{"formula": "a shorted capacitor of polar (Pca21) Hf0.5Zr0.5O2 (001) between W(110) electrodes", "case": "8 cation planes thick, ordered alloy, bcc W strained to fit the film, abrupt single-domain model, polarization counted from cubic fluorite, with 1/2 O removed for each outermost cation at its top interface, polarized toward the top interface", "xc": "r2SCAN+rVV10", "remark": "not checked against measurements", "out-of-plane electric field in the film (negative if it opposes the polarization) [MV/cm]": -1.8}
{"formula": "surface step SiH3CH3* → CH3* + SiH3* on Si-terminated C54-TiSi2(111) with a preadsorbed CH3CH(CH3)O coverage of 4.4 nm⁻²", "case": "A = 1.36 nm²", "xc": "harmonic transition-state theory on rev-vdW-DF2", "remark": "this method missed its lab check on clean surfaces' barriers; the surface itself rearranges; the layer rearranges into a lower form than its reference; an adsorbed state may be short-lived; the layer has a lower arrangement that the search missed; counts from the reactant's rearranged layer; the top may be too high, as its layer is in a higher form than the reactant's; the search may have missed a lower arrangement of the layer", "log10 of the forward rate constant in s⁻¹ (200 °C)": -10.8, "log10 of the forward rate constant in s⁻¹ (300 °C)": -7.4, "log10 of the forward rate constant in s⁻¹ (400 °C)": -4.9}
{"formula": "solid C3H6NSb (SMILES [CH3][Sb]([CH3])[C]#N)", "case": "molecular crystal, space group C2/c, Z = 4 in the primitive cell", "xc": "r2SCAN-D4//rev-vdW-DF2", "remark": "the same calculation in rev-vdW-DF2 missed its lab check on differences between like compounds; melting and decomposition are ignored", "log10 of the vapor pressure in Pa (25 °C)": 0.8, "log10 of the vapor pressure in Pa (75 °C)": 2.8, "log10 of the vapor pressure in Pa (125 °C)": 4.3, "sublimation temperature at a vapor pressure of 1 Torr [K]": 329}
{"formula": "HZO (HfZrO4)", "sg": "Pc, #7", "case": "O monovacancy adjacent to a Zr monovacancy, O site, 1 Hf + 2 Zr neighbours at a mean 2.11 Å, net moment 1 μB at charge -1 and 0 μB at charge -2", "xc": "r2SCAN + one-dimensional multiphonon theory with HSE06 coupling", "remark": "one charge is never the lowest (negative U); the carrier changes its orbital on the way; the host also self-traps holes; from an extrapolated curve; near or past the s-wave limit, so it only shows fast capture; such values missed their lab check badly, and real capture can be far faster", "direct multiphonon capture cross-section at 300 K (hole capture at charge -2) [cm²]": 1.3e-13}